First-principles data

Task: estimate the HSE06 with spin-orbit coupling result for lead(II) oxide (PbO) (space group P6<sub>3</sub>/mmc).
Answer: band gap by HSE06 with spin-orbit coupling 0.00 eV, inversion energy by HSE06 (negative if inverted) -0.43 eV and topological band gap by HSE06 0.00 eV

Q: What does r²SCAN give for PdPt<sub>3</sub>S<sub>4</sub> (space group P4<sub>2</sub>/m)?
A: The density is 9.92 g/cm³, the energy above competing phases is 23 meV/atom and the cohesive energy is 4.62 eV/atom.

Q: What does r²SCAN give for RbLiTeS<sub>3</sub>O<sub>12</sub> (space group P6<sub>3</sub>)?
A: The volume is 15 Å³/atom.

Q: What does r2SCAN+rVV10 give for antimony trioxide (Sb<sub>2</sub>O<sub>3</sub>) (space group Fd-3m)?
A: The net moment is 0.0 μB/atom.

Q: What does r2SCAN, from the Fermi surface give for Chevrel-phase lead molybdenum sulfide?
A: The mean plasma frequency is 1.22 eV.

Task: estimate the DD-r2SCANH with spin-orbit coupling result for Pb<sub>2</sub>ThO<sub>4</sub> (space group I4/mmm).
Answer: excess of the least direct gap over the band gap by DD-r2SCANH 0.16 eV

Task: estimate the r²SCAN result for KCuTiS<sub>3</sub> (space group C2/m).
Answer: density 3.16 g/cm³ and cohesive energy 4.25 eV/atom

Q: What does the Wannier-Mott model (on r2SCAN's masses and permittivity) give for NaNbN<sub>2</sub> (space group R-3m)?
A: The radius of the exciton by the Wannier-Mott model is 15.7 Å and the binding energy of the exciton by the Wannier-Mott model is 0.056 eV.

Q: What does r²SCAN give for ScBe<sub>2</sub>P<sub>2</sub> (space group P-3m1)?
A: The density is 2.94 g/cm³, the energy above competing phases is 42 meV/atom, the cohesive energy is 4.50 eV/atom and the states at Fermi level is 0.30 per eV per atom.

Q: What does an independent-particle absorption spectrum (r2SCAN+rVV10, shifted to HSE06's gap) give for Rb<sub>2</sub>ZrS<sub>3</sub> (space group Cmcm) (gap: HSE06, wavelength: 589, thickness: 500)?
A: The theoretical height of the onset of absorption above the band gap is 0.03 eV, the spread of the onset of absorption between polarisations is 1.41 eV, the absorption coefficient at 589 nm is 0.00 per μm, the limiting solar efficiency of a film 500 nm thick is 9.7 %, the refractive index at 589 nm is 2.23 and the birefringence at 589 nm is 0.254.

Task: estimate the self-consistent phonons (a learned potential corrected by PBEsol, on DFT's structure as the potential relaxed it when warm) result for CsRbK<sub>2</sub>(O<sub>2</sub>)<sub>2</sub> (space group P-3m1) (temperature: 300).
Answer: lowest static frequency in the superlattice at 300 K by SCPH in a potential corrected to PBEsol 26 cm⁻¹, static frequency of the softest mode that doubles the cell at 300 K by SCPH in a potential corrected to PBEsol 26 cm⁻¹, static frequency of the lowest optical mode at Γ at 300 K by SCPH in a potential corrected to PBEsol 41 cm⁻¹, static frequency of the lowest optical mode at Γ, if it's polar, at 300 K by SCPH in a potential corrected to PBEsol 41 cm⁻¹, anharmonicity σ at 300 K by SCPH as relaxed by a learned potential corrected to PBEsol 0.35 and volume at 300 K by SCPH in a potential corrected to PBEsol 20.82 Å³ per atom

Task: estimate the r2SCAN+rVV10 result for BaPtBi (space group P-6m2).
Answer: density 9.75 g/cm³, cohesive energy 4.50 eV/atom and states at Fermi level 0.65 per eV per atom

Q: What does HSE give for Cs<sub>4</sub>ZnSbCl<sub>3</sub> (space group Pmn2<sub>1</sub>)?
A: The theoretical band gap is 1.2 eV.

Task: estimate the r²SCAN result for YNiH<sub>3</sub> (space group Pm-3m).
Answer: resistivity at 300 K of a square wire 8 nm wide in r2SCAN 105.2 μΩ cm

Task: estimate the GGA-PBEsol result for RbPb<sub>2</sub>Cl<sub>5</sub> (space group I4/mcm).
Answer: energy of formation -1.4 eV/atom

Task: estimate the r2SCAN, from the optical spectrum result for SrNiZnSi (space group Cmcm).
Answer: plasma energy of the free electrons 4.94 eV